1. first intermediate in the aqueous cleavage of the Zr-O bond of Zr(OH)3-OSi(OH)3 (a cluster model of a silicate of Zr) by HF with H3O⁺, 3 further explicit waters, etchant at 1 mol/L, its parts already together, a path on which the metal first binds the new group; at this point: with the bond whole and a new group other than water on the metal: ωB97M-V/SMD//B3LYP-D4 Zr-O Wiberg bond order (bond to the leaving group) 0.81, intrinsic atomic orbital charge on the central Zr 1.80 e, intrinsic atomic orbital charge on the leaving O -0.93 e, Zr-F Wiberg bond order (new bond) 0.70
2. Aurivillius-phase SBT (Cmc2₁), Cd at the Bi position, with the pure elements as reservoirs: HSE06 hybrid DFT (remark: not checked against measurements) formation energy with Fermi level in mid gap 1.03 eV, most stable charge with Fermi level in mid gap -1 e, formation energy with Fermi level at valence band top (charge -1) 2.92 eV